L12 PtNi3 (111) (space group Pm-3m) (6.2-Å-thick slab) was studied in DFT-PBEsol, where its average nearest-neighbour interatomic distance equals 2.503 angstrom, its film thickness measured between the outermost atomic centers equals 4.152 angstrom and its shortest nearest-neighbor distance equals 2.486 angstrom.
LaRuSn3 (100) (space group I4mm) (9.5-Å-thick slab) was studied in DFT (r2SCAN), where its average nearest-neighbour interatomic distance equals 2.737 angstrom, its film thickness measured between the outermost atomic centers equals 7.701 angstrom and its shortest nearest-neighbor distance equals 2.551 angstrom.
Within DFT (r2SCAN), the (001) surface of Ba3Zn2Ge4 (space group C2/m) (8.9 Å film) is found to have an average nearest-neighbour interatomic distance of 2.784 angstrom, a film thickness measured between the outermost atomic centers of 6.549 angstrom and a shortest nearest-neighbor distance of 2.434 angstrom.
NbN (110) (space group I41md) (4.1-Å-thick slab) was studied in DFT (r2SCAN), where its average nearest-neighbour interatomic distance equals 2.082 angstrom, its film thickness measured between the outermost atomic centers equals 2.872 angstrom and its shortest nearest-neighbor distance equals 2.050 angstrom.
Within DFT (r2SCAN), Ni4Cu4Zn (001) (space group I4/mmm) (3.6-Å-thick slab) is found to have an average nearest-neighbour interatomic distance of 2.408 angstrom, a film thickness measured between the outermost atomic centers of 1.934 angstrom and a shortest nearest-neighbor distance of 2.358 angstrom.
Au5Ag4Ge (110) (space group P4/mmm) (8.2-Å-thick slab) was studied in DFT (r2SCAN), where its average nearest-neighbour interatomic distance equals 2.831 angstrom, its film thickness measured between the outermost atomic centers equals 6.721 angstrom and its shortest nearest-neighbor distance equals 2.712 angstrom.
orthorhombic BaCu2Se2 (001) (5.3-Å-thick slab) was studied in DFT-PBEsol, where its average nearest-neighbour interatomic distance equals 2.529 angstrom, its film thickness measured between the outermost atomic centers equals 3.186 angstrom and its shortest nearest-neighbor distance equals 2.408 angstrom.
Within hybrid DFT (HSE06), MgCdTe2 (110) (space group Pmn21) (11.9-Å-thick slab) is found to have an average nearest-neighbour interatomic distance of 2.757 angstrom, a film thickness measured between the outermost atomic centers of 9.831 angstrom and a shortest nearest-neighbor distance of 2.675 angstrom.
Sc5As4Se (010) (space group Immm) (5.4-Å-thick slab) was studied in DFT (r2SCAN), where its average nearest-neighbour interatomic distance equals 2.692 angstrom, its film thickness measured between the outermost atomic centers equals 3.128 angstrom and its shortest nearest-neighbor distance equals 2.663 angstrom.
The (11-20) surface of Ta6Nb (space group R-3) (12.3 Å film) was studied in DFT (r2SCAN), where its average nearest-neighbour interatomic distance equals 2.755 angstrom, its film thickness measured between the outermost atomic centers equals 10.98 angstrom and its shortest nearest-neighbor distance equals 2.633 angstrom.
Within DFT-PBEsol, the (110) surface of AgIn2Sn2 (space group I4mm) (11.5 Å film) is found to have an average nearest-neighbour interatomic distance of 2.994 angstrom, a film thickness measured between the outermost atomic centers of 9.748 angstrom and a shortest nearest-neighbor distance of 2.826 angstrom.
Cu3Sn (111) (space group Pm-3m) (8.8-Å-thick slab) was studied in DFT (r2SCAN), where its average nearest-neighbour interatomic distance equals 2.607 angstrom, its film thickness measured between the outermost atomic centers equals 7.244 angstrom and its shortest nearest-neighbor distance equals 2.553 angstrom.